Crystal & Space group & Method & Result \\
\hline
monoclinic PdPt$_{3}$Ge$_{2}$Si$_{2}$ & Pm, no. 6 & GGA-PBEsol & calculated density 11.99 g/cm³; mean distance to the closest neighbouring atom 2.454 Å; unit-cell edge length a 5.709 Å; b lattice parameter 3.598 Å; cell length c 6.022 Å; conventional unit-cell parameter β 90.07 degrees \\
Cs3K3ZnSe4 & P63mc & GGA-PBE & calculated density 3.587 g/cm³; mean distance to the closest neighbouring atom 3.033 Å; unit-cell edge length a 10.96 Å; cell length c 7.989 Å; average distance from K to its 9 nearest neighbors 3.710 Å; average distance from Cs to its 9 nearest neighbors 3.820 Å \\
triclinic ordered Hf$_{0.5}$Zr$_{0.25}$Ti$_{0.25}$O$_{2}$ & P1, no. 1 & GGA-PBEsol & calculated density 7.832 g/cm³; mean distance to the closest neighbouring atom 2.006 Å; unit-cell edge length a 5.031 Å; b lattice parameter 5.095 Å; cell length c 5.234 Å; average distance from Ti to its 7 nearest neighbors 2.076 Å \\
monoclinic Y$_{7}$InO$_{12}$ & Pm, no. 6 & r²SCAN & calculated density 5.677 g/cm³; mean distance to the closest neighbouring atom 2.230 Å; unit-cell edge length a 9.128 Å; b lattice parameter 3.379 Å; cell length c 9.225 Å; conventional unit-cell parameter β 107.2 degrees \\
InGa4Al3Sb8 & Pm & GGA-PBEsol & calculated density 5.098 g/cm³; mean distance to the closest neighbouring atom 2.658 Å; unit-cell edge length a 7.564 Å; b lattice parameter 4.370 Å; cell length c 14.50 Å; conventional unit-cell parameter β 100.1 degrees \\
rhombohedral ordered Al$_{0.875}$Ga$_{0.125}$Te$_{0.5}$Se$_{0.5}$ & R3m, no. 160 & PBE+D3(BJ) & calculated density 4.123 g/cm³; mean distance to the closest neighbouring atom 2.537 Å; unit-cell edge length a 7.813 Å; cell length c 24.80 Å; average distance from Al to its 4 nearest neighbors 2.567 Å; average distance from Ga to its 4 nearest neighbors 2.543 Å \\
MgCdZn4O6 & Cm & GGA-PBE & calculated density 5.271 g/cm³; mean distance to the closest neighbouring atom 2.008 Å; unit-cell edge length a 12.19 Å; b lattice parameter 3.333 Å; cell length c 7.915 Å; conventional unit-cell parameter β 104.5 degrees \\
orthorhombic ordered Si$_{0.5}$Ge$_{0.5}$O$_{2}$ & C222$_{1}$, no. 20 & GGA-PBE & calculated density 2.979 g/cm³; unit-cell edge length a 7.180 Å; b lattice parameter 7.189 Å; cell length c 7.113 Å; average distance from Si to its 4 nearest neighbors 1.636 Å \\
chalcopyrite magnesium germanium arsenide & - & GGA-PBE & calculated density 4.011 g/cm³; mean distance to the closest neighbouring atom 2.515 Å; unit-cell edge length a 6.020 Å; cell length c 11.28 Å; average distance from As to its 4 nearest neighbors 2.555 Å \\
monoclinic In$_{3}$Al$_{3}$SbP$_{5}$ & Cm, no. 8 & LDA & calculated density 4.106 g/cm³; mean distance to the closest neighbouring atom 2.416 Å; unit-cell edge length a 7.037 Å; b lattice parameter 12.20 Å; cell length c 7.015 Å; conventional unit-cell parameter β 109.4 degrees \\
tetragonal ordered Ba$_{0.5}$Ca$_{0.5}$TiO$_{3}$ & P4/mmm, no. 123 & GGA-PBE & calculated density 4.947 g/cm³; mean distance to the closest neighbouring atom 2.138 Å; average distance from Ba to its 12 nearest neighbors 2.821 Å; average distance from Ca to its 12 nearest neighbors 2.775 Å \\
triclinic ordered Ga$_{0.25}$Sc$_{0.5}$In$_{0.25}$N & P1, no. 1 & GGA-PBE & calculated density 4.834 g/cm³; mean distance to the closest neighbouring atom 2.049 Å; unit-cell edge length a 6.420 Å; b lattice parameter 6.460 Å; cell length c 6.930 Å; average distance from In to its 4 nearest neighbors 2.179 Å \\
tetragonal ordered AlSb$_{0.5}$As$_{0.5}$ & P$\bar{4}$m2, no. 115 & GGA-PBE & calculated density 3.886 g/cm³; mean distance to the closest neighbouring atom 2.560 Å; average distance from Sb to its 4 nearest neighbors 2.658 Å; average distance from As to its 4 nearest neighbors 2.527 Å \\
orthorhombic YScB$_{4}$ & Pmmm, no. 47 & r²SCAN & calculated density 4.393 g/cm³; mean distance to the closest neighbouring atom 2.087 Å; average distance from Y to its 12 nearest neighbors 2.654 Å; average distance from Sc to its 12 nearest neighbors 2.606 Å \\
Mg2HfZrTi2O10 & Cm & r²SCAN & calculated density 4.826 g/cm³; mean distance to the closest neighbouring atom 1.956 Å; unit-cell edge length a 10.02 Å; b lattice parameter 3.865 Å; cell length c 10.20 Å; conventional unit-cell parameter β 90.24 degrees \\
triclinic HfPbGeSiO$_{8}$ & P$\bar{1}$, no. 2 & r²SCAN & calculated density 7.865 g/cm³; mean distance to the closest neighbouring atom 1.868 Å; unit-cell edge length a 4.645 Å; b lattice parameter 5.514 Å; cell length c 5.516 Å; average distance from Hf to its 6 nearest neighbors 2.058 Å \\